First-principles data

- amorphous Al$_{2}$O$_{3}$ bearing 7.2 fluorine atoms per square nanometer, tetrakis(tert-butoxo)hafnium adsorbed, 2.22 nm² cell: transition-state theory on ωB97M-V//r2SCAN+rVV10 (remark: not checked against measurements; includes a rearrangement of the surface; one patch of a glass that a learned potential made; the slab has a lower form) Arrhenius desorption activation energy of the intact molecule at 250 °C 2.82 eV, base-10 logarithm of the rate constant for desorption of the intact molecule in s⁻¹ at 150 °C -10.0, base-10 logarithm of the rate constant for desorption of the intact molecule in s⁻¹ at 250 °C -3.5, base-10 logarithm of the rate constant for desorption of the intact molecule in s⁻¹ at 350 °C 0.8, base-10 logarithm of the rate constant for desorption of the intact molecule in s⁻¹ at 450 °C 4.0
- Mo native oxide, modeled as a-MoO$_{3}$ with 4.1 OH/nm², reaction O-H* + HfCl4 → O-HfCl3* + HCl at a full inhibitor layer of ethanol (bound by EtOH + OH* → C2H5O* + H2O; 3.4 per nm²), 1.46 nm² cell, gas at 10 Pa: transition-state theory on r2SCAN+rVV10 (remark: not checked against measurements; from a constrained structure, not a true saddle; one patch of a glass that a learned potential made; with estimated vibrations) log10 of the first-order pre-exponential factor for reaction of the adsorbed species in s⁻¹ at 250 °C 13.1, log10 of the first-order rate constant for reaction of the adsorbed species, in s⁻¹, at 250 °C 2.8
- amorphous WO$_{3}$ with 4.1 OH/nm² (model of the native oxide on W), reaction O-H* + Mo(PhEt)2 → O-Mo(PhEt)(PhEt·H)* (Mo(PhEt)2 = bis(ethylbenzene)molybdenum), 1.46 nm² cell: r2SCAN+rVV10 (remark: not checked against measurements; one patch of a glass that a learned potential made; the path runs on past a lower product) ΔE$_{rxn}$ (separated reactants → adsorbed products) -1.17 eV
- a-HfO$_{2}$ slab with 6.7 surface OH per nm², reaction O-H* + LaCp3 → O-La(C5H5)2* + CpH (LaCp3 = tris(cyclopentadienyl)lanthanum) at a full inhibitor layer of aniline (bound by aniline + OH* → C6H6N* + H2O; 4.2 per nm²), less one molecule per cell,, 1.19 nm² cell, gas at 10 Pa: transition-state theory on HSE06-D3(BJ)//r2SCAN+rVV10 (remark: not checked against measurements; a surface atom is drawn up, over an unknown barrier; an unconfirmed saddle; one patch of a glass that a learned potential made; with estimated vibrations) lg(r$_{net}$ / s⁻¹) per site, competing pathways excluded, T = 150 °C -14.9, lg(r$_{net}$ / s⁻¹) per site, competing pathways excluded, T = 250 °C -12.4, lg(r$_{net}$ / s⁻¹) per site, competing pathways excluded, T = 350 °C -10.8
- pristine Mo(110), MoCl5 adsorbed on a full inhibitor layer of FC6H4NH2 (bound by FC6H4NH2 → C6H5NF* + ½ H2; 2.6 per nm²), 1.54 nm² cell, gas at 10 Pa: transition-state theory on rev-vdW-DF2//r2SCAN+rVV10 (remark: not checked against measurements; the adsorbed precursor is ionized, so this holds only at about one per cell; with estimated vibrations) log10 of the equilibrium fractional coverage by the intact molecule at 400 °C, ignoring reactions -2.5
- pristine W(110), reaction C11H26NSi* → C8H17* + C3H9NSi* at a full inhibitor layer of (dimethylamino)dimethyl(octyl)silane (bound by SiMe2(nOct)(NMe2) → SiC11H26N* + CH3*; 1.3 per nm²), 1.48 nm² cell: r2SCAN+rVV10 (remark: an unconfirmed saddle; the saddle may be that of another motion) d$_{TS}$(Si–C) of the bond cleaved in the reaction 2.89 Å, lower bound on the imaginary frequency of the transition state 81 cm-1
- a-SiO$_{2}$ slab with 4.1 surface OH per nm², reaction O-H* + Ir(MeCp)(chd) → O-Ir(chd)* + MeCpH (Ir(MeCp)(chd) = (1,3-cyclohexadiene)(methylcyclopentadienyl)iridium), 1.45 nm² cell, gas at 10 Pa: transition-state theory on r2SCAN+rVV10 (remark: this method missed its lab check on sticking probabilities; a lower path may exist; one patch of a glass that a learned potential made; the slab has a lower form) lg(r$_{net}$ / s⁻¹) per site, competing pathways excluded, T = 150 °C -9.2, lg(r$_{net}$ / s⁻¹) per site, competing pathways excluded, T = 250 °C -7.6, lg(r$_{net}$ / s⁻¹) per site, competing pathways excluded, T = 350 °C -6.5, lg(r$_{net}$ / s⁻¹) per site, competing pathways excluded, T = 450 °C -5.7
- clean (100) surface of TiN, MoCl5 adsorbed on a full inhibitor layer of benzaldehyde (bound by benzaldehyde → benzaldehyde*; 2.2 per nm²), less one molecule per cell,, 1.78 nm² cell: transition-state theory on optB88-vdW//r2SCAN+rVV10 (remark: not checked against measurements; its electronic state is in doubt; the inhibitors move aside, over an unknown barrier; with estimated vibrations) Arrhenius desorption activation energy of the intact molecule at 400 °C 5.16 eV, base-10 logarithm of the rate constant for desorption of the intact molecule in s⁻¹ at 250 °C -30.5, base-10 logarithm of the rate constant for desorption of the intact molecule in s⁻¹ at 400 °C -19.4, base-10 logarithm of the rate constant for desorption of the intact molecule in s⁻¹ at 550 °C -12.4
- θ-TaN(0001) (full NH layer at the lattice positions of the next N), reaction N-H* + Hf(NMe2)4 → N-Hf(NMe2)3* + HNMe2 (Hf(NMe2)4 = tetrakis(dimethylamido)hafnium), 0.89 nm² cell: rev-vdW-DF2//r2SCAN+rVV10 (remark: r2SCAN+rVV10 missed its lab check on barriers; crowded by its periodic images; its electronic state is in doubt) E$_{TS}$ relative to the separated reactants 0.17 eV
- wurtzite CoO(0001) with 5.7 bridging OH per nm² (a model of cobalt's native oxide), bis(tert-butylimido)bis(dimethylamido)molybdenum adsorbed, 1.40 nm² cell: transition-state theory on r2SCAN+rVV10 (remark: not checked against measurements) Arrhenius desorption activation energy of the intact molecule at 250 °C 1.82 eV, log10(A$_{des}$ / s⁻¹) for molecular desorption at 250 °C 23.1, base-10 logarithm of the rate constant for desorption of the intact molecule in s⁻¹ at 150 °C 1.5, base-10 logarithm of the rate constant for desorption of the intact molecule in s⁻¹ at 250 °C 5.6, base-10 logarithm of the rate constant for desorption of the intact molecule in s⁻¹ at 350 °C 8.4, base-10 logarithm of the rate constant for desorption of the intact molecule in s⁻¹ at 450 °C 10.4
- hydroxylated rutile-type SnO$_{2}$(110) with 4.7 μ1-OH and 4.7 μ2-OH per nm², reaction O-H* + Ru(dmbd)(CO)3 → O-Ru(CO)3(dmbd·H)* (Ru(dmbd)(CO)3 = tricarbonyl(2,3-dimethylbutadiene)ruthenium), 1.29 nm² cell: optB88-vdW//r2SCAN+rVV10 (remark: r2SCAN+rVV10 missed its lab check on barriers; other bonds change too; sensitive to the slab's thickness; the saddle may be that of another motion) activation energy from the adsorbed state 1.10 eV, E$_{TS}$ relative to the separated reactants 0.32 eV
- amorphous Si3N4 with 4.3 NH2 and 4.3 NH per nm², carrying the product of N-H* + Ru(dmpd)2 → N-Ru(dmpd)* + Hdmpd, reaction Ru(dmpd)* + H2 → RuH* + Hdmpd, 1.16 nm² cell: HSE06-D3(BJ)//r2SCAN+rVV10 (remark: not checked against measurements; a spin crossing wasn't calculated; its edge-sharing tetrahedra may be unusually reactive; one patch of a glass that a learned potential made; the precursor's own reaction is doubtful; the saddle covers only part of the step; the slab has a lower form) activation energy from the adsorbed state 0.84 eV, E$_{TS}$ relative to the separated reactants 0.63 eV
- pristine Pt(111), reaction [C4H9O3P]H* + MoO2Cl2 → [C4H9O3P]MoO2Cl* + HCl at a full inhibitor layer of butylphosphonic acid (bound by BuPO3H2 → PC4H10O3* + ½ H2; 4.8 per nm²), 1.67 nm² cell, gas at 10 Pa: transition-state theory on optB88-vdW//r2SCAN+rVV10 (remark: not checked against measurements; a chelated product may be lower; with estimated vibrations) log k$_{b}$ (base 10, backward reaction, s⁻¹) at 400 °C 12.4
- hydrogen-passivated Si$_{0.5}$Ge$_{0.5}$(100)-(2×1) surface with a single H on every dimer atom, SiCl4 adsorbed, 1.22 nm² cell, gas at 10 Pa: transition-state theory on optB88-vdW//r2SCAN+rVV10 (remark: not checked against measurements; one random arrangement of the alloy) log10 of the equilibrium fractional coverage by the intact molecule at 250 °C, ignoring reactions -8.3
- pristine Co(0001), reaction Ru(EtCp)(NC4H4) → Ru(EtCp)* + NC4H4* (Ru(EtCp)(NC4H4) = (ethylcyclopentadienyl)(pyrrolyl)ruthenium), 0.84 nm² cell, gas at 10 Pa: transition-state theory on rev-vdW-DF2//r2SCAN+rVV10 (remark: this method missed its lab check on sticking probabilities; crowded by its periodic images; from a constrained structure, not a true saddle; the adsorbed molecule has a nearly broken bond; with estimated vibrations) log10 of the first-order rate constant for reaction of the adsorbed species, in s⁻¹, at 250 °C 4.9
- a-Ta$_{2}$O$_{5}$ slab with 4.7 surface OH per nm², reaction O-H* + Ru(PhEt)(Et-chd) → O-Ru(Et-chd)(PhEt·H)* (Ru(PhEt)(Et-chd) = (1-ethyl-1,4-cyclohexadiene)(ethylbenzene)ruthenium), 1.27 nm² cell, gas at 10 Pa: transition-state theory on ωB97M-V//r2SCAN+rVV10 (remark: r2SCAN+rVV10 missed its lab check on sticking probabilities; a lower path may exist; one patch of a glass that a learned potential made; the path runs on past a lower product; the product can fall back, so it assumes a further step that takes 1 s; the slab has a lower form; with estimated vibrations) lg(r$_{net}$ / s⁻¹) per site, competing pathways excluded, T = 150 °C -8.3, lg(r$_{net}$ / s⁻¹) per site, competing pathways excluded, T = 250 °C -7.5, lg(r$_{net}$ / s⁻¹) per site, competing pathways excluded, T = 350 °C -8.7, lg(r$_{net}$ / s⁻¹) per site, competing pathways excluded, T = 450 °C -9.8
- bare Ru(0001), reaction Ru(tmm)(CO)3 → Ru(tmm)(CO)2* + CO* (Ru(tmm)(CO)3 = tricarbonyl(trimethylenemethane)ruthenium) at a full inhibitor layer of 1-hexene (bound by BuCHCH2 → C6H11* + ½ H2; 4.4 per nm²), less one molecule per cell,, 1.57 nm² cell, gas at 10 Pa: transition-state theory on r2SCAN+rVV10 (remark: not checked against measurements; from a constrained structure, not a true saddle; other bonds change too; the inhibitors move aside, over an unknown barrier; the top may be a constrained point on the way into the layer; the top may be too high; with estimated vibrations) lg(r$_{net}$ / s⁻¹) per site, competing pathways excluded, T = 150 °C -7.0, lg(r$_{net}$ / s⁻¹) per site, competing pathways excluded, T = 250 °C -5.8, lg(r$_{net}$ / s⁻¹) per site, competing pathways excluded, T = 350 °C -5.0
- pristine Cu(110), reaction Ru(EtCp)2 → C14H17Ru* + H* (by C-H scission; Ru(EtCp)2 = bis(ethylcyclopentadienyl)ruthenium), 1.08 nm² cell: optB88-vdW//r2SCAN+rVV10 (remark: r2SCAN+rVV10 missed its lab check on barriers; crowded by its periodic images) activation energy from the adsorbed state 1.00 eV
- GaN(0001) with a mixed 3:1 OH:H$_{2}$O termination, one group on every top Ga atom, bis(ethylcyclopentadienyl)ruthenium adsorbed, 1.05 nm² cell: transition-state theory on optB88-vdW//r2SCAN+rVV10 (remark: not checked against measurements; the polar slab has an unscreened field; the slab has a lower form) Arrhenius desorption activation energy of the intact molecule at 250 °C 0.88 eV, base-10 logarithm of the rate constant for desorption of the intact molecule in s⁻¹ at 150 °C 7.1, base-10 logarithm of the rate constant for desorption of the intact molecule in s⁻¹ at 250 °C 9.1, base-10 logarithm of the rate constant for desorption of the intact molecule in s⁻¹ at 350 °C 10.5, base-10 logarithm of the rate constant for desorption of the intact molecule in s⁻¹ at 450 °C 11.4
- (2×1)-reconstructed Si(100) with each dimer capped by one NH$_{2}$ and one H (NH$_{2}$ groups all on the same side of the row), reaction N-H* + MoO2Cl2 → N-MoO2Cl* + HCl, 1.18 nm² cell, gas at 10 Pa: transition-state theory on HSE06-D3(BJ)//r2SCAN+rVV10 (remark: r2SCAN+rVV10 missed its lab check on sticking probabilities) Arrhenius activation energy for reaction from the adsorbed state (250 °C) 0.41 eV, log10 of the first-order rate constant for reaction of the adsorbed species, in s⁻¹, at 250 °C 8.9, log10 of the reactive uptake coefficient at 250 °C -0.1
- hydroxylated monoclinic ZrO2(-111), with 4.5 bridging OH per nm², carrying the product of O-H* + MoOF4 → O-MoOF3* + HF, reaction MoOF3* + H2 → MoHOF2* + HF, 1.33 nm² cell: r2SCAN+rVV10 (remark: not checked against measurements) ΔE$_{rxn}$ (separated reactants → adsorbed products) 1.05 eV, ΔE$_{r}$ for non-interacting reactants going to non-interacting products 1.54 eV, desorption energy E$_{des}$ of the gas-phase product 0.48 eV
- bare Cu(111) against SiOCH (modelled by methylated amorphous SiO$_{2}$ with 2.8 Si-CH$_{3}$ and 1.4 OH per nm²), initial uptake of bis(N,N'-diisopropylacetamidinato)manganese with no inhibitor, precursor at 10 Pa: transition-state theory on rev-vdW-DF2//r2SCAN+rVV10 (no better than guessing on published processes) (remark: this method missed its lab check on sticking probabilities; first steps on ideal surfaces, not a film's selectivity; one patch of a glass that a learned potential made; the limits are for a further step that takes 1 s or no time; the slab may have a lower form; this approach missed its lab check on selectivity; uptake on Cu(111) may be too high; uptake on SiOCH may be too high) lower limit of log10 r$_{uptake}$(Cu(111)) − log10 r$_{uptake}$(SiOCH) at 350 °C -1.6, upper end of the range of log10(rate on Cu(111) / rate on SiOCH) for uptake at 350 °C 0.0
- ZnO(0001) (wurtzite, hydroxylated, bridging OH 5.6/nm²), bis(cyclopentadienyl)ruthenium adsorbed, 1.08 nm² cell: transition-state theory on optB88-vdW//r2SCAN+rVV10 (remark: not checked against measurements; the polar slab has an unscreened field) Arrhenius desorption activation energy of the intact molecule at 250 °C 0.69 eV, base-10 logarithm of the rate constant for desorption of the intact molecule in s⁻¹ at 150 °C 7.9, base-10 logarithm of the rate constant for desorption of the intact molecule in s⁻¹ at 250 °C 9.5, base-10 logarithm of the rate constant for desorption of the intact molecule in s⁻¹ at 350 °C 10.5, base-10 logarithm of the rate constant for desorption of the intact molecule in s⁻¹ at 450 °C 11.3